Computed values

| Compound | Space group | Case | Theory | Result |
|---|---|---|---|---|
| Ni5Pt3O12 | R3c | - | r2SCAN+U | net magnetic moment 0.40 μB per atom |
| triclinic Ca2O6PbZr | P-1 | - | r²SCAN | density 5.60 g/cm³; energy above competing phases 26 meV/atom; cohesive energy 5.73 eV/atom |
| Y4HfNb2O12 | C2/m | neutral Nb vacancy, Nb-rich | r²SCAN | formation energy 3.17 eV |
| Yb2Hf3O8 | P-1 | - | HSE | formation energy -3.40 eV per atom |